Relaxed structures from a DFT study of these cases:
- a 2-atom Fe cluster on α-cristobalite SiO2(101) with 4.9 single silanols per nm²
- a single Fe adatom on α-cristobalite SiO2(101) with 4.9 single silanols per nm²
- a 3-atom Fe cluster on α-cristobalite SiO2(101) with 4.9 single silanols per nm²
- a 4-atom Fe cluster on α-cristobalite SiO2(101) with 4.9 single silanols per nm²
- a 5-atom Fe cluster on α-cristobalite SiO2(101) with 4.9 single silanols per nm²
- a 6-atom Fe cluster on α-cristobalite SiO2(101) with 4.9 single silanols per nm²

They can include metastable forms and reference structures, such as a clean host or a free molecule. Learned potentials proposed many of the starting structures, and made any amorphous part.

A slab (Fe6H16O64Si32, net moment 20 μB), relaxed in r2SCAN+rVV10 with the first 40 atoms held:
118
Lattice="12.8567 0 0 -2.0524 12.6918 0 0 0 26.8" pbc="T T F"
H 7.08 2.814 2
H 3.353 5.987 2
H -0.375 9.16 2
H 8.755 12.333 2
H 1.73 0.184 2.474
H 10.859 3.357 2.474
H 7.132 6.53 2.474
H 3.405 9.703 2.474
O 5.86 1.102 3.332
O 2.133 4.275 3.332
O 11.262 7.448 3.332
O 7.535 10.621 3.332
Si 6.589 2.542 3.355
Si 2.862 5.715 3.355
Si -0.866 8.888 3.355
Si 8.264 12.061 3.355
Si 2.254 0.294 3.843
O 9.267 0.518 3.774
Si 11.383 3.467 3.843
O 5.539 3.691 3.774
Si 7.656 6.64 3.843
O 1.812 6.864 3.774
Si 3.929 9.813 3.843
O 10.941 10.037 3.774
O 0 2.816 3.898
O 9.129 5.989 3.898
O 5.402 9.162 3.898
O 1.675 12.335 3.898
Si 5.232 0.017 4.345
O 2.383 1.84 4.29
Si 1.505 3.19 4.345
O 11.512 5.013 4.29
Si 10.634 6.363 4.345
O 7.785 8.186 4.29
Si 6.907 9.536 4.345
O 4.058 11.359 4.29
O 7.806 2.578 4.414
O 4.078 5.75 4.414
O 0.351 8.923 4.414
O 9.48 12.096 4.414
Si 5.371 4.888 4.847
Si 9.105 1.722 4.856
O 10.409 2.675 4.861
O 6.677 5.844 4.866
Si 1.653 8.065 4.851
O 2.955 9.02 4.865
Si 10.781 11.24 4.856
O -0.772 12.192 4.863
O 5.262 0.662 5.822
O 1.57 3.845 5.811
O 10.628 6.972 5.844
O 6.907 10.173 5.826
O 5.118 4.288 6.32
O 8.926 1.17 6.364
O 1.476 7.487 6.35
O 10.606 10.695 6.371
O 0.128 2.146 7.183
Si 0.904 3.565 7.242
O 1.832 11.646 7.244
Si 4.618 0.396 7.271
Si 10.023 6.739 7.323
O 5.553 8.509 7.343
Si 6.291 9.948 7.294
O 9.213 5.348 7.366
O 3.567 1.569 7.623
O -0.131 4.76 7.565
O 9.044 7.978 7.688
O 5.266 11.136 7.658
Si 5.674 4.442 7.83
Si 9.426 1.381 7.894
O 7.139 3.79 7.926
Si 1.991 7.67 7.874
Si -1.725 10.903 7.894
O 10.906 0.765 8.092
O 3.464 7.043 8.085
O -0.258 10.278 8.098
O 5.821 6.007 8.214
Si 12.446 1.148 8.348
O 9.533 2.933 8.316
O 2.106 9.227 8.277
O -1.623 12.464 8.297
O 5.786 0.447 8.388
O 2.053 3.59 8.375
Si 8.608 4.263 8.421
O 11.234 6.737 8.398
Si 5.013 7.388 8.373
O 7.502 10.007 8.364
Si 1.291 10.617 8.381
Si -0.302 5.875 8.721
O 8.401 0.564 8.842
Si 3.356 2.711 8.757
O 4.647 3.682 8.823
O 0.965 6.863 8.829
Si 8.818 9.163 8.758
Si 5.054 12.297 8.776
O 10.101 10.118 8.868
O -0.214 1.918 9.777
O 1.495 11.295 9.844
O 8.456 4.853 9.901
O 5.311 8.014 9.859
H -0.433 4.069 10.074
O -0.466 5.041 10.137
H 0.65 1.813 10.2
O 2.977 2.036 10.185
H 2.377 11.224 10.231
O 4.688 11.654 10.225
O 8.498 8.544 10.254
H 3.432 1.231 10.448
H 7.571 8.28 10.37
H 9.143 5.251 10.485
H 5.014 7.503 10.618
H 5.351 11.14 10.691
Fe 9.701 7.673 11.757
Fe 11.484 5.84 11.86
Fe 9.579 5.842 13.132
Fe -1.261 7.8 13.052
Fe 9.678 7.797 14.322
Fe 11.482 5.958 14.416

A slab (Fe6H16O64Si32, net moment 20 μB), relaxed in r2SCAN+rVV10 with the first 40 atoms held:
118
Lattice="12.8567 0 0 -2.0524 12.6918 0 0 0 26.8" pbc="T T F"
H 7.08 2.814 2
H 3.353 5.987 2
H -0.375 9.16 2
H 8.755 12.333 2
H 1.73 0.184 2.474
H 10.859 3.357 2.474
H 7.132 6.53 2.474
H 3.405 9.703 2.474
O 5.86 1.102 3.332
O 2.133 4.275 3.332
O 11.262 7.448 3.332
O 7.535 10.621 3.332
Si 6.589 2.542 3.355
Si 2.862 5.715 3.355
Si -0.866 8.888 3.355
Si 8.264 12.061 3.355
Si 2.254 0.294 3.843
O 9.267 0.518 3.774
Si 11.383 3.467 3.843
O 5.539 3.691 3.774
Si 7.656 6.64 3.843
O 1.812 6.864 3.774
Si 3.929 9.813 3.843
O 10.941 10.037 3.774
O 0 2.816 3.898
O 9.129 5.989 3.898
O 5.402 9.162 3.898
O 1.675 12.335 3.898
Si 5.232 0.017 4.345
O 2.383 1.84 4.29
Si 1.505 3.19 4.345
O 11.512 5.013 4.29
Si 10.634 6.363 4.345
O 7.785 8.186 4.29
Si 6.907 9.536 4.345
O 4.058 11.359 4.29
O 7.806 2.578 4.414
O 4.078 5.75 4.414
O 0.351 8.923 4.414
O 9.48 12.096 4.414
Si 1.646 8.062 4.847
Si 10.781 11.238 4.849
Si 9.104 1.722 4.85
O 10.412 2.669 4.865
Si 5.379 4.894 4.856
O 6.682 5.849 4.86
O 2.95 9.018 4.865
O -0.774 12.194 4.866
O 5.226 0.661 5.823
O 1.527 3.802 5.838
O 10.713 7.022 5.809
O 6.907 10.154 5.84
O 1.415 7.461 6.325
O 10.597 10.653 6.344
O 8.898 1.169 6.357
O 5.213 4.341 6.362
O 9.332 5.275 7.172
Si 10.066 6.715 7.242
Si 4.625 0.441 7.3
Si 0.941 3.571 7.321
Si 6.317 9.907 7.322
O 1.829 11.697 7.346
O 0.198 2.134 7.372
O 5.512 8.514 7.354
O 8.999 7.879 7.576
O 3.606 1.629 7.677
O -0.105 4.753 7.666
O 5.335 11.132 7.713
Si 1.985 7.632 7.829
Si 9.463 1.349 7.863
Si 5.744 4.55 7.883
O 3.445 6.968 7.939
Si -1.723 10.809 7.863
O 10.923 0.68 7.99
O -0.243 10.191 8.036
O 7.228 3.931 8.053
O 2.135 9.198 8.201
O 5.855 0.488 8.346
O 9.602 2.901 8.29
Si 8.769 4.286 8.332
O 5.855 6.105 8.298
O -1.628 12.358 8.301
Si 12.444 1.044 8.392
O 2.128 3.64 8.412
O 11.214 6.763 8.375
Si 4.924 7.428 8.416
O 7.538 9.891 8.386
Si 1.295 10.562 8.361
Si 8.844 9.013 8.714
Si 3.448 2.786 8.816
O 4.739 3.746 8.849
Si -0.327 5.913 8.776
O 0.958 6.89 8.836
O 10.127 9.979 8.819
Si 5.102 12.333 8.763
O 8.454 0.579 8.867
O 8.957 5.052 9.764
O -0.27 1.687 9.883
O 4.799 8.014 9.903
O 1.537 11.18 9.855
H 8.687 7.228 10.095
O 8.669 8.199 10.142
H 9.821 4.959 10.188
O -0.704 5.277 10.223
O 3.299 2.164 10.299
O 4.785 11.742 10.27
H 5.489 8.442 10.448
H 2.509 1.653 10.489
H 3.842 11.616 10.456
H 12.162 1.216 10.606
H -0.111 4.627 10.609
H 1.265 10.647 10.607
Fe 6.072 10.955 11.734
Fe 7.88 9.127 11.852
Fe 8.063 11.177 12.868
Fe 6.072 9.234 13.248
Fe 6.248 11.275 14.274
Fe 8.063 9.452 14.38

A slab (Fe6H16O64Si32, net moment 20 μB), relaxed in r2SCAN+rVV10 with the first 40 atoms held:
118
Lattice="12.8567 0 0 -2.0524 12.6918 0 0 0 26.8" pbc="T T F"
H 7.08 2.814 2
H 3.353 5.987 2
H -0.375 9.16 2
H 8.755 12.333 2
H 1.73 0.184 2.474
H 10.859 3.357 2.474
H 7.132 6.53 2.474
H 3.405 9.703 2.474
O 5.86 1.102 3.332
O 2.133 4.275 3.332
O 11.262 7.448 3.332
O 7.535 10.621 3.332
Si 6.589 2.542 3.355
Si 2.862 5.715 3.355
Si -0.866 8.888 3.355
Si 8.264 12.061 3.355
Si 2.254 0.294 3.843
O 9.267 0.518 3.774
Si 11.383 3.467 3.843
O 5.539 3.691 3.774
Si 7.656 6.64 3.843
O 1.812 6.864 3.774
Si 3.929 9.813 3.843
O 10.941 10.037 3.774
O 0 2.816 3.898
O 9.129 5.989 3.898
O 5.402 9.162 3.898
O 1.675 12.335 3.898
Si 5.232 0.017 4.345
O 2.383 1.84 4.29
Si 1.505 3.19 4.345
O 11.512 5.013 4.29
Si 10.634 6.363 4.345
O 7.785 8.186 4.29
Si 6.907 9.536 4.345
O 4.058 11.359 4.29
O 7.806 2.578 4.414
O 4.078 5.75 4.414
O 0.351 8.923 4.414
O 9.48 12.096 4.414
Si 9.107 1.719 4.847
Si 1.648 8.065 4.847
O 10.407 2.677 4.865
Si 5.372 4.892 4.851
O 6.68 5.841 4.865
O 2.954 9.018 4.864
Si 10.782 11.236 4.851
O -0.777 12.197 4.864
O 5.268 0.671 5.817
O 1.518 3.854 5.814
O 10.703 6.999 5.824
O 6.899 10.143 5.847
O 8.946 1.125 6.344
O 5.136 4.32 6.344
O 1.429 7.48 6.331
O 10.609 10.645 6.344
O 9.149 5.446 7.244
O 1.837 11.667 7.248
Si 4.64 0.407 7.276
O 0.143 2.2 7.288
Si 0.899 3.634 7.282
Si 10.048 6.797 7.276
Si 6.32 9.941 7.344
O 5.536 8.527 7.406
O 3.597 1.588 7.632
O 9.076 8.043 7.585
O -0.132 4.81 7.653
O 5.326 11.165 7.707
Si 9.469 1.411 7.847
Si 1.971 7.668 7.842
Si 5.664 4.488 7.864
Si -1.705 10.863 7.856
O 7.145 3.853 7.98
O 3.431 6.99 7.981
O 10.933 0.784 8.105
O 9.569 3.001 8.12
O -0.235 10.241 8.06
O 2.154 9.23 8.216
O -1.579 12.44 8.182
Si 8.654 4.314 8.275
O 5.803 6.04 8.292
O 5.82 0.452 8.378
Si 12.49 1.103 8.351
O 2.098 3.646 8.36
O 11.172 6.729 8.427
Si 4.936 7.406 8.405
O 7.537 9.991 8.408
Si 1.311 10.599 8.354
Si 3.367 2.735 8.753
Si -0.327 5.926 8.826
O 0.926 6.948 8.833
Si 8.857 9.129 8.76
Si 5.092 12.322 8.813
O 8.417 0.67 8.852
O 4.673 3.683 8.855
O 10.12 10.134 8.859
O 8.828 4.918 9.809
O 1.491 11.244 9.836
O -0.107 1.672 9.883
H 8.714 5.872 9.948
O 5.036 8.04 9.891
H 0.827 1.8 10.135
O 8.67 8.245 10.114
O 2.921 2.053 10.166
O -0.405 5.291 10.299
H 2.347 11.124 10.262
O 4.86 11.676 10.273
H 3.408 1.286 10.482
H 11.785 4.628 10.55
H 4.719 7.532 10.641
H 8.394 8.685 10.922
Fe 9.028 1.324 10.979
H 5.283 12.101 11.049
Fe 11.219 1.89 11.355
Fe 9.264 3.561 11.416
Fe 9.879 0.282 12.845
Fe 7.922 1.958 12.888
Fe 10.116 2.52 13.287

A slab (Fe6H16O64Si32, net moment 20 μB), relaxed in r2SCAN+rVV10 with the first 40 atoms held:
118
Lattice="12.8567 0 0 -2.0524 12.6918 0 0 0 26.8" pbc="T T F"
H 7.08 2.814 2
H 3.353 5.987 2
H -0.375 9.16 2
H 8.755 12.333 2
H 1.73 0.184 2.474
H 10.859 3.357 2.474
H 7.132 6.53 2.474
H 3.405 9.703 2.474
O 5.86 1.102 3.332
O 2.133 4.275 3.332
O 11.262 7.448 3.332
O 7.535 10.621 3.332
Si 6.589 2.542 3.355
Si 2.862 5.715 3.355
Si -0.866 8.888 3.355
Si 8.264 12.061 3.355
Si 2.254 0.294 3.843
O 9.267 0.518 3.774
Si 11.383 3.467 3.843
O 5.539 3.691 3.774
Si 7.656 6.64 3.843
O 1.812 6.864 3.774
Si 3.929 9.813 3.843
O 10.941 10.037 3.774
O 0 2.816 3.898
O 9.129 5.989 3.898
O 5.402 9.162 3.898
O 1.675 12.335 3.898
Si 5.232 0.017 4.345
O 2.383 1.84 4.29
Si 1.505 3.19 4.345
O 11.512 5.013 4.29
Si 10.634 6.363 4.345
O 7.785 8.186 4.29
Si 6.907 9.536 4.345
O 4.058 11.359 4.29
O 7.806 2.578 4.414
O 4.078 5.75 4.414
O 0.351 8.923 4.414
O 9.48 12.096 4.414
Si 9.104 1.72 4.843
Si 5.38 4.89 4.848
O 10.409 2.672 4.863
O 6.677 5.851 4.864
Si 1.654 8.065 4.859
O 2.952 9.025 4.863
Si 10.773 11.239 4.851
O -0.773 12.186 4.867
O 5.289 0.643 5.83
O 1.529 3.793 5.845
O 10.671 7.016 5.818
O 6.899 10.191 5.82
O 8.882 1.133 6.323
O 5.205 4.281 6.335
O 10.511 10.685 6.347
O 1.505 7.494 6.366
O 9.238 5.332 7.213
O 1.711 11.738 7.244
Si 4.63 0.421 7.279
O 0.114 2.149 7.333
Si 0.908 3.561 7.315
Si 10.01 6.752 7.261
O 5.478 8.562 7.293
Si 6.264 9.983 7.286
O 3.623 1.65 7.58
O 8.979 7.944 7.607
O -0.097 4.777 7.655
O 5.26 11.178 7.666
Si 9.406 1.345 7.836
Si 5.724 4.516 7.85
Si 1.956 7.724 7.911
Si 11.03 10.839 7.87
O 10.861 0.659 8
O -0.349 10.203 7.968
O 7.192 3.903 8.096
O 9.597 2.911 8.189
O 5.83 6.096 8.156
O 3.434 7.132 8.199
O 2.037 9.305 8.249
Si 8.743 4.272 8.343
Si 1.16 10.647 8.294
O -1.687 12.386 8.33
O 5.741 0.383 8.443
Si 12.373 1.073 8.381
O 2.083 3.571 8.432
O 11.171 6.764 8.385
Si 4.998 7.454 8.362
O 7.462 9.974 8.366
Si 8.739 9.072 8.745
O 8.349 0.652 8.822
Si 3.437 2.745 8.754
O 4.678 3.778 8.839
Si -0.358 5.925 8.77
O 0.903 6.932 8.842
Si 5.064 12.294 8.844
O 10.039 10.027 8.856
O 12.499 1.786 9.839
O 8.957 4.93 9.815
O 1.275 11.296 9.811
O 5.324 7.999 9.887
H 1.176 12.255 9.932
O 3.299 1.882 10.129
H 6.268 8.11 10.117
O 8.304 8.362 10.147
H 9.855 4.896 10.17
O -0.719 5.248 10.204
O 5.039 11.697 10.324
H 8.771 7.571 10.434
H -0.218 4.473 10.475
H 12.316 1.259 10.62
H 4.38 11.055 10.684
H 3.612 2.254 10.956
Fe 3.974 8.522 11.419
Fe 2.01 10.168 11.452
Fe 1.873 8.002 12.199
Fe 3.591 10.038 13.098
Fe 3.464 7.877 13.852
Fe 1.494 9.528 13.879

A slab (Fe6H16O64Si32, net moment 20 μB), relaxed in r2SCAN+rVV10 with the first 40 atoms held:
118
Lattice="12.8567 0 0 -2.0524 12.6918 0 0 0 26.8" pbc="T T F"
H 7.08 2.814 2
H 3.353 5.987 2
H -0.375 9.16 2
H 8.755 12.333 2
H 1.73 0.184 2.474
H 10.859 3.357 2.474
H 7.132 6.53 2.474
H 3.405 9.703 2.474
O 5.86 1.102 3.332
O 2.133 4.275 3.332
O 11.262 7.448 3.332
O 7.535 10.621 3.332
Si 6.589 2.542 3.355
Si 2.862 5.715 3.355
Si -0.866 8.888 3.355
Si 8.264 12.061 3.355
Si 2.254 0.294 3.843
O 9.267 0.518 3.774
Si 11.383 3.467 3.843
O 5.539 3.691 3.774
Si 7.656 6.64 3.843
O 1.812 6.864 3.774
Si 3.929 9.813 3.843
O 10.941 10.037 3.774
O 0 2.816 3.898
O 9.129 5.989 3.898
O 5.402 9.162 3.898
O 1.675 12.335 3.898
Si 5.232 0.017 4.345
O 2.383 1.84 4.29
Si 1.505 3.19 4.345
O 11.512 5.013 4.29
Si 10.634 6.363 4.345
O 7.785 8.186 4.29
Si 6.907 9.536 4.345
O 4.058 11.359 4.29
O 7.806 2.578 4.414
O 4.078 5.75 4.414
O 0.351 8.923 4.414
O 9.48 12.096 4.414
Si 9.109 1.722 4.849
Si 1.651 8.06 4.841
Si 10.776 11.236 4.844
O 10.412 2.674 4.866
Si 5.381 4.894 4.855
O 6.681 5.852 4.859
O 2.947 9.025 4.864
O -0.775 12.19 4.869
O 1.503 3.846 5.809
O 10.708 7.036 5.809
O 6.959 10.218 5.808
O 5.146 0.58 5.87
O 1.488 7.4 6.306
O 10.55 10.637 6.325
O 8.941 1.155 6.355
O 5.238 4.33 6.359
O 9.404 5.306 7.232
O 5.558 8.548 7.21
Si 1.021 3.662 7.329
Si 10.11 6.757 7.274
Si 6.357 9.949 7.274
Si 4.672 0.504 7.423
O 0.354 2.19 7.477
O 9.044 7.912 7.64
O -0.069 4.801 7.695
O 5.346 11.137 7.689
O 1.834 11.804 7.716
Si 9.543 1.35 7.845
O 3.728 1.743 7.818
Si 2.076 7.635 7.79
Si -1.71 10.79 7.818
Si 5.834 4.575 7.852
O -0.23 10.152 7.88
O 11.029 0.727 7.97
O 7.303 3.925 8.005
O 3.548 7.017 7.998
O 2.229 9.226 8.041
O 6.003 6.154 8.176
O -1.544 12.348 8.216
O 6.009 0.576 8.334
O 9.674 2.899 8.267
O 2.281 3.866 8.291
Si 8.832 4.277 8.348
Si 5.069 7.46 8.309
Si 12.556 1.036 8.377
O 11.286 6.827 8.383
O 7.548 9.95 8.366
Si 1.264 10.468 8.394
Si -0.255 5.981 8.79
O 1.047 6.948 8.831
Si 8.841 9.061 8.763
O 10.147 10.021 8.83
Si 5.193 12.34 8.753
O 8.584 0.538 8.862
Si 3.508 2.97 8.89
O 4.839 3.891 8.901
O 8.99 4.957 9.818
O 5.183 8.137 9.788
O -0.151 1.547 9.944
O 1.236 10.476 10.049
H 9.849 4.864 10.247
H 6.031 8.034 10.238
O 8.469 8.401 10.199
O 4.862 11.692 10.237
O -0.596 5.383 10.261
O 3.105 2.555 10.365
H 8.889 7.568 10.435
H 5.037 10.751 10.364
H 1.875 9.873 10.455
H 12.096 1.176 10.594
H 0.088 4.909 10.743
Fe 1.85 1.206 11.025
Fe 1.096 11.974 11.567
Fe 3.474 12.633 11.591
H 5.819 1.617 11.712
Fe 4.092 1.61 11.91
Fe 2.356 0.789 13.304
Fe 2.325 12.289 13.553

A slab (Fe6H16O64Si32, net moment 20 μB), relaxed in PBEsol with the first 40 atoms held:
118
Lattice="12.8567 0 0 -2.0524 12.6918 0 0 0 26.8" pbc="T T F"
H 7.08 2.814 2
H 3.353 5.987 2
H -0.375 9.16 2
H 8.755 12.333 2
H 1.73 0.184 2.474
H 10.859 3.357 2.474
H 7.132 6.53 2.474
H 3.405 9.703 2.474
O 5.86 1.102 3.332
O 2.133 4.275 3.332
O 11.262 7.448 3.332
O 7.535 10.621 3.332
Si 6.589 2.542 3.355
Si 2.862 5.715 3.355
Si -0.866 8.888 3.355
Si 8.264 12.061 3.355
Si 2.254 0.294 3.843
O 9.267 0.518 3.774
Si 11.383 3.467 3.843
O 5.539 3.691 3.774
Si 7.656 6.64 3.843
O 1.812 6.864 3.774
Si 3.929 9.813 3.843
O 10.941 10.037 3.774
O 0 2.816 3.898
O 9.129 5.989 3.898
O 5.402 9.162 3.898
O 1.675 12.335 3.898
Si 5.232 0.017 4.345
O 2.383 1.84 4.29
Si 1.505 3.19 4.345
O 11.512 5.013 4.29
Si 10.634 6.363 4.345
O 7.785 8.186 4.29
Si 6.907 9.536 4.345
O 4.058 11.359 4.29
O 7.806 2.578 4.414
O 4.078 5.75 4.414
O 0.351 8.923 4.414
O 9.48 12.096 4.414
Si 9.11 1.719 4.861
O 10.414 2.678 4.881
Si 5.374 4.889 4.867
O 6.685 5.843 4.882
Si 1.651 8.065 4.86
O 2.961 9.019 4.881
Si 10.785 11.235 4.865
O -0.77 12.199 4.88
O 5.276 0.67 5.825
O 1.513 3.857 5.822
O 10.716 6.985 5.837
O 6.882 10.127 5.867
O 8.951 1.137 6.371
O 5.136 4.321 6.371
O 1.425 7.498 6.358
O 10.619 10.65 6.371
Si 4.639 0.399 7.285
O 0.139 2.2 7.313
Si 0.893 3.64 7.297
O 9.109 5.458 7.267
Si 10.042 6.792 7.288
O 1.839 11.65 7.255
Si 6.315 9.934 7.38
O 5.52 8.521 7.465
O 3.575 1.576 7.627
O 9.085 8.066 7.566
O -0.142 4.819 7.672
O 5.326 11.166 7.758
Si 9.467 1.435 7.886
Si 5.649 4.477 7.907
Si 1.954 7.68 7.884
Si -1.707 10.87 7.897
O 7.133 3.837 8.045
O 3.409 6.979 8.038
O -0.234 10.247 8.132
O 10.929 0.789 8.157
O 9.585 3.03 8.158
O -1.578 12.448 8.24
Si 8.642 4.331 8.328
O 2.158 9.239 8.289
O 5.808 0.46 8.405
Si 12.489 1.119 8.405
O 2.099 3.669 8.378
O 5.784 6.027 8.358
Si 1.318 10.618 8.407
O 11.146 6.724 8.468
Si 4.916 7.401 8.471
O 7.536 9.988 8.451
Si 3.343 2.712 8.765
Si 8.861 9.114 8.777
O 8.409 0.7 8.893
O 4.659 3.653 8.902
Si -0.344 5.921 8.866
O 0.899 6.966 8.878
O 10.121 10.13 8.908
Si 5.09 12.34 8.859
O -0.078 1.698 9.936
O 8.821 4.961 9.86
O 1.521 11.308 9.877
H 8.751 5.937 9.975
O 5.016 8.028 9.969
O 8.681 8.182 10.113
H 0.884 1.828 10.156
O 2.846 1.992 10.159
O -0.413 5.291 10.348
H 2.415 11.235 10.265
O 4.845 11.736 10.346
H 3.245 1.127 10.372
H 11.766 4.621 10.605
H 4.666 7.51 10.709
H 8.333 8.595 10.919
Fe 9.069 1.393 11.052
H 5.313 12.208 11.088
Fe 11.255 1.955 11.373
Fe 9.294 3.622 11.438
Fe 9.935 0.377 12.893
Fe 7.988 2.036 12.941
Fe 10.158 2.589 13.291

A slab (Fe6H16O64Si32, net moment 20 μB), relaxed in rev-vdW-DF2 with the first 40 atoms held:
118
Lattice="12.8567 0 0 -2.0524 12.6918 0 0 0 26.8" pbc="T T F"
H 7.08 2.814 2
H 3.353 5.987 2
H -0.375 9.16 2
H 8.755 12.333 2
H 1.73 0.184 2.474
H 10.859 3.357 2.474
H 7.132 6.53 2.474
H 3.405 9.703 2.474
O 5.86 1.102 3.332
O 2.133 4.275 3.332
O 11.262 7.448 3.332
O 7.535 10.621 3.332
Si 6.589 2.542 3.355
Si 2.862 5.715 3.355
Si -0.866 8.888 3.355
Si 8.264 12.061 3.355
Si 2.254 0.294 3.843
O 9.267 0.518 3.774
Si 11.383 3.467 3.843
O 5.539 3.691 3.774
Si 7.656 6.64 3.843
O 1.812 6.864 3.774
Si 3.929 9.813 3.843
O 10.941 10.037 3.774
O 0 2.816 3.898
O 9.129 5.989 3.898
O 5.402 9.162 3.898
O 1.675 12.335 3.898
Si 5.232 0.017 4.345
O 2.383 1.84 4.29
Si 1.505 3.19 4.345
O 11.512 5.013 4.29
Si 10.634 6.363 4.345
O 7.785 8.186 4.29
Si 6.907 9.536 4.345
O 4.058 11.359 4.29
O 7.806 2.578 4.414
O 4.078 5.75 4.414
O 0.351 8.923 4.414
O 9.48 12.096 4.414
Si 9.108 1.716 4.867
O 10.415 2.678 4.891
Si 5.373 4.887 4.871
O 6.688 5.843 4.892
Si 1.65 8.061 4.865
O 2.962 9.019 4.891
Si 10.783 11.232 4.87
O -0.768 12.198 4.89
O 5.272 0.677 5.828
O 1.512 3.858 5.827
O 10.705 7.001 5.837
O 6.897 10.148 5.86
O 8.94 1.117 6.373
O 5.126 4.303 6.37
O 1.418 7.469 6.355
O 10.6 10.632 6.371
Si 4.628 0.4 7.288
O 0.141 2.18 7.313
Si 0.889 3.63 7.304
O 9.157 5.417 7.268
Si 10.044 6.788 7.297
O 1.831 11.645 7.256
O 5.55 8.495 7.426
Si 6.312 9.933 7.364
O 3.561 1.577 7.637
O 9.047 8.03 7.604
O -0.159 4.803 7.684
O 5.284 11.141 7.731
Si 9.471 1.382 7.891
Si 5.672 4.454 7.898
Si 1.982 7.648 7.872
Si -1.698 10.839 7.891
O 7.155 3.796 8.003
O 3.441 6.943 8.001
O 10.937 0.729 8.145
O -0.227 10.188 8.091
O 9.606 2.976 8.194
O -1.544 12.42 8.233
Si 8.664 4.287 8.32
O 5.835 6.009 8.347
O 2.193 9.215 8.257
O 5.798 0.46 8.415
Si 12.497 1.081 8.396
O 2.093 3.664 8.394
Si 4.948 7.377 8.442
O 7.528 10.006 8.446
Si 1.321 10.58 8.386
O 11.165 6.747 8.468
Si 3.35 2.717 8.783
Si 8.842 9.115 8.796
Si 5.071 12.308 8.85
O 8.411 0.643 8.895
O 4.678 3.649 8.906
Si -0.336 5.923 8.872
O 0.935 6.94 8.884
O 10.123 10.111 8.911
O -0.105 1.662 9.936
O 8.814 4.906 9.863
O 5.032 8.026 9.936
O 1.496 11.245 9.875
H 8.675 5.869 9.996
H 0.844 1.79 10.184
O 2.883 2.013 10.196
O 8.641 8.214 10.154
H 2.369 11.136 10.298
O 4.816 11.659 10.321
O -0.409 5.296 10.36
H 3.331 1.191 10.464
H 11.763 4.64 10.621
H 4.702 7.509 10.687
H 8.35 8.657 10.966
H 5.264 12.095 11.089
Fe 9.042 1.325 11.158
Fe 11.24 1.905 11.457
Fe 9.264 3.575 11.527
Fe 9.934 0.308 13.01
Fe 7.952 1.989 13.061
Fe 10.146 2.546 13.404
